First-principles data

r2SCAN run on CsRe(H3PO4)(HPO4)2 (space group P-1) (remark: without LO-TO splitting) finished: highest optical phonon frequency at Γ = 3329 cm⁻¹
r2SCAN run on tetragonal IrSrGe₃ (space group I4mm, #107) (remark: without LO-TO splitting) finished: highest optical phonon frequency at Γ = 234 cm⁻¹
r2SCAN run on trigonal BaSnP₂O₈ (space group P3̄, #147) (remark: without LO-TO splitting) finished: highest optical phonon frequency at Γ = 1177 cm⁻¹
r2SCAN run on cubic CuPd₇ (space group Fm3̄m, #225) (remark: without LO-TO splitting) finished: highest optical phonon frequency at Γ = 239 cm⁻¹
r2SCAN+rVV10 run on trigonal Bi₂ZnMg₂ (space group P3m1, #156) (remark: has imaginary modes; without LO-TO splitting) finished: highest optical phonon frequency at Γ = 257 cm⁻¹
r2SCAN run on rhombohedral In₂ScBiO₆ (space group R3, #146) (remark: without LO-TO splitting) finished: highest optical phonon frequency at Γ = 596 cm⁻¹
r2SCAN+rVV10 run on tetragonal InHg₂AgTe₄ (space group I4̄2m, #121) (remark: without LO-TO splitting) finished: highest optical phonon frequency at Γ = 166 cm⁻¹
r2SCAN run on tetragonal InTl₂KF₆ (space group I4/m, #87) (remark: has imaginary modes; without LO-TO splitting) finished: highest optical phonon frequency at Γ = 492 cm⁻¹
r2SCAN run on LiNbO2 (space group P63/mmc) (remark: without LO-TO splitting) finished: highest optical phonon frequency at Γ = 715 cm⁻¹
r2SCAN run on chalcopyrite AlGaAs₂ (space group I4̄2d, #122) (remark: without LO-TO splitting) finished: highest optical phonon frequency at Γ = 366 cm⁻¹
r2SCAN+U run on monoclinic W₂Y₅O₁₂ (space group C2/m, #12) (remark: has imaginary modes; without LO-TO splitting) finished: highest optical phonon frequency at Γ = 825 cm⁻¹
r2SCAN+rVV10 run on monoclinic CuZnO₃H₃Cl (space group P2₁/m, #11) (remark: without LO-TO splitting) finished: highest optical phonon frequency at Γ = 3660 cm⁻¹